DFT results

compound & case & functional & remark & activation free energy at 25 °C (largest rise from the reactants or any earlier minimum) [kJ mol⁻¹] \\
\hline
aqueous Si(OH)F$_2$-OSiH$_3$ + F⁻ reaction (Si–O cleavage, SiO$_2$ cluster model) & 4 additional explicit H₂O, etchant at 1 mol L⁻¹, alternative pathway (associative) rather than the lowest found & ωB97M-V/SMD//B3LYP-D4 & this method missed its lab check; the vibrations don't confirm a saddle & 64.7 \\
aqueous oxidation of the Si-Sb bond of Si(OH)3-SbH2 (a cluster model of antimony-doped silicon) by peracetic acid & explicit solvation by 3 extra H2O, etchant conc. 1 M, nonconcerted oxidation, alternate mechanism to the lowest found & PBE0-D3(BJ)/SMD//B3LYP-D4 & this method missed its lab check & 71.9 \\